Simulation summary

NaLiCaCl₄ (sodium lithium calcium chloride) [Cc] / r²SCAN+rVV10 / formation energy from the elements: -2.4 eV/atom
SrMo2O2(P2O7)2 [P21/c] / r²SCAN+U / formation energy from the elements: -2.5 eV/atom
HoPt₂Ge (holmium platinum germanide) [P6₃/mmc] / DFT (PBE) / formation energy from the elements: -1.0 eV/atom
BrIN₂O₆ [P1] / r²SCAN+D4 / formation energy from the elements: -0.2 eV/atom
Ni2BeSi [P21] / r2SCAN meta-GGA / formation energy from the elements: -0.5 eV/atom
CrZrF₆ (chromium zirconium fluoride) [I4/mmm] / r²SCAN+U+rVV10 / formation energy from the elements: -3.5 eV/atom
Pb(PF6)F [P-1] / r²SCAN+rVV10 / formation energy from the elements: -2.8 eV/atom
BeF₂ (beryllium fluoride) [P4₂/mmc] / DFT (PBE) / formation energy from the elements: -3.2 eV/atom [measured: BeF2 (phase not stated): formation enthalpy -1026.8 kJ/mol (298 K)]
Gd-Al compound GdAl₂ [P6₃/mmc] / r2SCAN meta-GGA / formation energy from the elements: -0.5 eV/atom
zinc-blende SeZn [F4̄3m] / HSE06 hybrid DFT / formation energy from the elements: -0.9 eV/atom [measured: formation enthalpy -163 kJ/mol (stilleite)]
GaAlTe₅ (gallium aluminum telluride) [I4̄] / r²SCAN+rVV10 / formation energy from the elements: -0.3 eV/atom
ThZnAs₂ (thorium zinc arsenide) [I4/mcm] / r2SCAN meta-GGA / formation energy from the elements: -0.9 eV/atom
RbAu₃Se₂ (rubidium gold selenide) [P3̄m1] / DFT (PBEsol) / formation energy from the elements: -0.4 eV/atom
ScAl₂Si (scandium aluminum silicide) [P4/nmm] / DFT (PBE) / formation energy from the elements: -0.4 eV/atom
NbMoB (niobium molybdenum boride) [Fmmm] / DFT (PBE) / formation energy from the elements: -0.4 eV/atom
NaBO2 [P21/c] / r2SCAN meta-GGA / formation energy from the elements: -2.4 eV/atom [measured: NaBO2 (R-3c): formation enthalpy -977 kJ/mol (298 K)]